First-principles data

antifluorite K2O (space group Fm-3m), neutral Cu interstitial, 48-atom cell, K-rich by r2SCAN+D4 -> formation energy E_f 2.96 eV
Cs2S3(100) (space group No. 36), 15.7 Å thick layer by vdW-DF-C09 -> E_vac − E_CBM 2.39 eV
Hg2MgS2Se(100) (space group No. 119), 8.4 Å thick layer by HSE03 -> calculated smallest direct gap 1.720 eV
InAlO3 (space group No. 155), Pb replacing In, sublattice concentration 1/8 by optB88-vdW -> calculated max. energy gap near EF 1.234 eV, calculated E_gap (HOMO-LUMO) 0.000 eV